monoclinic PtCuAl₂ in P2₁, #4, (100)-oriented surface, slab thickness = 9.5 Å / DFT (PBEsol) / surface formation energy 1.9 J m-2
MgAgAs-type YAuPb, neutral missing Au atom, 24-atom simulation cell / r2SCAN meta-GGA / average outward displacement of the defect's nearest neighbors -0.121 Å / greatest distance moved by any host atom 0.161 Å
fluorite-type lutetium dihydride in Fm-3m, #225, (110)-oriented surface, slab thickness = 14.2 Å / DFT (PBE) / surface formation energy 1.2 J m-2
alpha-caesium chloride, (110)-oriented surface, slab thickness = 17.3 Å / HSE06@PBE / conduction band minimum below the vacuum level 0.8 eV